Computed values

crystal, space group, case, theory, remark, result
substitutional defect Ni_S in an unsupported 2H-WS2 sheet one monolayer thick, -, -, hybrid DFT (HSE06), such values missed their lab check, transition level above valence band (+1/0) 0.39 eV; transition level below conduction band (+1/0) 1.97 eV; transition level relative to the vacuum level (+1/0) -5.72 eV; transition level above valence band (0/-1) 2.08 eV; transition level below conduction band (0/-1) 0.28 eV; transition level relative to the vacuum level (0/-1) -4.04 eV
(11-20)-oriented 180° domain wall in MgSe with the wurtzite structure, -, "armchair domain wall between opposite polarities, -3% biaxial strain transverse to the polar axis", r2SCAN+rVV10, not checked against measurements, wall energy 126.7 mJ/m²; barrier for the whole wall to move one step 129.9 mJ/m²; change in polarization across the wall 112.4 μC/cm²
amorphous MoO3 with 4.1 OH per nm² (a model of molybdenum's native oxide), -, "MoO2Cl2 adsorbed on a full inhibitor layer of acetylacetone (enol) (bound by Hacac + OH* → C5H7O2* + H2O; 4.1 per nm²), less one molecule per cell,, 1.46 nm² cell", r2SCAN+rVV10, "it binds more strongly between the inhibitors; one patch of a glass that a learned potential made; the inhibitor has turned some surface atoms into loose molecules, and may etch", shortest distance from the molecule's Mo to an inhibitor's H 2.93 Å; height of the precursor's Mo above the undisturbed layer's top heavy atom -1.4 Å; net Bader charge of the adsorbed molecule -0.05 e
Mg-decorated (10-11)[1-210] symmetric tilt grain boundary in hcp Ru, -, "occupying Ru lattice sites, 2.53 solutes per nm²", DFT (r2SCAN), -, "shortest Mg-Ru distance 2.63 Å; Bader charge of the Mg solute 1.60 e; expansion normal to the boundary, relative to the clean one 0.05 Å"
gas-phase dissociation ZnCl2(OMe2) → ZnCl(OMe2) + Cl, -, -, r2SCAN-D4//ωB97X-D3(BJ), not checked against measurements, bond dissociation energy at 0 K 4.60 eV
transition state in the aqueous oxidation of the Al-Sb bond of Al(OH)2(H2O)-SbH2 (a cluster model of AlSb) by Br2, -, "3 further explicit waters, etchant at 1 mol/L, one-step oxidation; at this point: Sb-Br forms, Al-Sb breaks and Br-Br breaks", ωB97M-V/SMD//B3LYP-D4, -, Al-Sb Wiberg bond order (bond to the leaving group) 0.27; intrinsic atomic orbital charge on the central Al 1.47 e; intrinsic atomic orbital charge on the leaving Sb -0.47 e
process SiH3SiH(g) + e⁻ → Si(SiH3)(g) + H⁺(g) + 2e⁻, -, -, CCSD(T)//ωB97X-D3(BJ), not checked against measurements, thermochemical threshold energy at 0 K 16.79 eV
amorphous indium-zinc oxide (5:1 In:Zn), -, "O atom (bonded to 4 In; to 3 In without the defect; 3.67 Å from the defect) at interstitial H (charge +1; as a hydroxyl; nearest metals Zn at 2.6 Å, In at 2.7 Å, Zn at 2.8 Å, In at 2.9 Å and In at 3.2 Å)", DFT (r2SCAN), "not checked against measurements; a learned potential made the glass; without the cell's charged background, about 0.2 eV higher per unit of positive charge; with the core hole its sign may differ", initial-state O 1s binding-energy shift (relative to its element's mean in the defect-free film) -0.32 eV; initial-state O 1s binding-energy shift (relative to the same atom without the defect) 0.14 eV
oxidative addition reaction RhH(CO)3 + HI → RhH2I(CO)3 in the gas phase, -, -, PBE0-D3(BJ)//ωB97X-D3(BJ), "the same calculation in ωB97M-V missed its lab check on activation energies; part of the path wasn't followed, so the barrier may be higher", "transition-state enthalpy at 298 K (relative to the separated reactants, singlet path) -22.7 kJ/mol"
the aqueous equilibrium [Ga(H2O)6]³⁺ + C3H3N2⁻ ⇌ [Ga(C3H4N2)(OH)(H2O)4]²⁺ + H2O, -, "ligand, in any protonation state: pyrazole", DLPNO-CCSD(T)/CBS//B3LYP-D4 plus ωB97M-V/SMD solvation with no outer waters, the same calculation in ωB97M-V/SMD missed its lab check; the method's mean absolute error on like measurements is 9.5 log units, log10 of the binding constant at 25 °C 26.7
gas-phase ion-pair formation e⁻ + SiEtCl2 → SiEtCl⁺ + Cl⁻ + e⁻, -, -, ωB97M-V//ωB97X-D3(BJ), not checked against measurements, thermochemical threshold energy at 0 K 8.07 eV
Cu (copper), Fm-3m, "interstitial C paired with Ti substituting for Cu, supercell size: 108 sites", RPBE on rescaled r2SCAN geometries, not checked against measurements, "binding energy (of the most stable configuration found, positive if they attract) 0.866 eV"
amorphous Si3N4 with 4.3 NH2 and 4.3 NH per nm², -, "reaction N-H* + MoCl5 → N-MoCl4* + HCl at a full inhibitor layer of 2,2,6,6-tetramethyl-3,5-heptanedione (enol) (bound by Hthd + NH2* → C11H19O2* + NH3; 1.7 per nm²), less one molecule per cell,, 1.16 nm² cell, gas at 10 Pa", transition-state theory on rev-vdW-DF2//r2SCAN+rVV10, not checked against measurements; an unconfirmed saddle; its edge-sharing tetrahedra may be unusually reactive; one patch of a glass that a learned potential made; the reference layer relaxed to a lower form; the slab has a lower form; with estimated vibrations, log10 of the reverse rate constant in s⁻¹ (400 °C) 10.3; log10 of the reaction probability per collision (400 °C) -0.8
gas-phase dissociative electron attachment e⁻ + Ta(NtBu)(NH2)2 → Ta(NtBu)(NH2) + NH2⁻, -, -, r2SCAN-D4//ωB97X-D3(BJ), not checked against measurements, thermochemical threshold energy at 0 K 4.01 eV
CH2CNC* on Ir(111), -, -, optB88-vdW//rev-vdW-DF2, the same calculation in rev-vdW-DF2 missed its lab check, "formation energy (against CH4(g), NH3(g) and H2(g)) 4.27 eV"
gaseous BiCl2(NHMe), -, -, PBE0-D3(BJ), -, shortest Bi-Cl distance (centre to ligand) 2.437 Å; longest Bi-Cl distance (centre to ligand) 2.465 Å; Bi-N distance (centre to ligand) 2.098 Å; intrinsic atomic orbital charge on the central Bi 1.15 e; Bader charge on the central Bi 1.54 e
ordered Hf0.5Zr0.5O2, Pc, "zirconium-site vacancy adjacent to an oxygen-site vacancy (V_{Zr}–V_{O}), polar orthorhombic phase, Hf and Zr in alternate (001) planes, charge -2, on the O site with 2 Zr at 2.04 to 2.16 Å and 1 Hf at 2.13 Å, atom: Hf with 6 O at 2.00 to 2.16 Å, 2.3 Å from the defect", r2SCAN ΔSCF, "such values missed their lab check, which had only other elements; the frozen core may make Hf's shifts 10 to 20% too large", core-level Hf 4f binding-energy shift (relative to the perfect crystal) -0.05 eV; initial-state part of the Hf 4f shift (relative to the perfect crystal) -0.04 eV; final-state (screening) part of the Hf 4f shift (relative to the perfect crystal) -0.01 eV
4H-silicon carbide, -, "selenium at the carbon position (Se_{C}), 4H, hexagonal carbon site, neutral charge state", r2SCAN + T-matrix, not checked against measurements, resonant phonon-scattering frequency 5.3 THz
t-HfO2:Ba (P42/nmc) with 3.12% Ba on the cation sublattice and 1.56% charge-compensating V_O on the O sublattice, -, "on a (111) polar-phase template at +3% epitaxial strain, in its own energetically favored orientation, one Hf31BaO63 quasirandom configuration", r2SCAN+rVV10, "the tetragonal cell is distorted, and is tetragonal only on average", mean Bader charge of Ba 1.54 e; mean Bader charge of Hf 2.73 e; mean Bader charge of O -1.37 e
zinc-blende AlAs, F-43m, "Ru on Al's site, charge +1, no free-carrier scattering, 1e20 defects/cm³", r2SCAN + T-matrix and Boltzmann transport, this method missed its lab check on dopants that give free carriers; the defect's scattering is probably a little low, lattice thermal conductivity at 300 K (with only the defect's force-constant change) 75.3 W/(m K)
intermediate of the gas-phase reaction Si(CH3)2(N(CH3)2)2 + Si(NH2)4 → Si(CH3)2(NH2)(N(CH3)2) + Si(NH2)3(N(CH3)2), -, "singlet, with both the old and the new bonds; second reactant: a molecular model of an amino group; surface modeled: silicon nitride", ωB97X-D3(BJ), -, Si-N distance (bond that the reaction breaks) 1.92 Å; Si-N distance (shorter bond that the reaction forms) 1.94 Å; Si-N Mayer bond order (shorter bond that the reaction forms) 0.65; Si-N distance (longer bond that the reaction forms) 2.10 Å; Si-N Mayer bond order (longer bond that the reaction forms) 0.57
OsSi (osmium monosilicide), Pm-3m, "antisite mixing between the sublattices, degree of long-range order η = 0.75, 1 for perfect order, 0 for a random alloy", DFT (PBEsol), the lattice partly rebuilt itself on relaxing, shortest distance from Os to the nearest Os 2.51 Å; shortest distance from Os to the nearest Si 2.27 Å; shortest distance from Si to the nearest Si 2.23 Å
amorphous indium-gallium oxide (1:2 In:Ga), -, "O atom (bonded to 2 In and 2 Ga; 3.67 Å from the defect) at interstitial H (charge -1; as a hydroxyl; nearest metals In at 2.6 Å, In at 2.7 Å, Ga at 2.9 Å, Ga at 3.0 Å and Ga at 3.2 Å)", HSE06 on r2SCAN geometries, "such values missed their lab check; a learned potential made the glass; metals trap two of the electrons, and in HSE06 such forms are almost never as stable as charge +1; includes a lasting rearrangement of the glass", quadrupole coupling C_Q of ¹⁷O -1.55 MHz
bare RuAl (110) substrate, -, "surface Ru atom (bonded to 6 Al and 4 Ru, and to Si and Cl of the adsorbate; 0.2 Å above the adsorbate-free surface's top heavy atom; one of 2 alike) beside reacted SiMeCl3 (split into CH3Si (on Al and Ru) and 3 × Cl (on Al and Ru)), 1.00 nm⁻² coverage", RPBE ΔSCF on r2SCAN+rVV10 geometries, "its lab check passed, but had no case like this; its calibration, in a metal, may not carry over; other products may be lower", "core-level Ru 3d5/2 binding energy (from the Fermi level, calibrated to one measured line) 279.13 eV"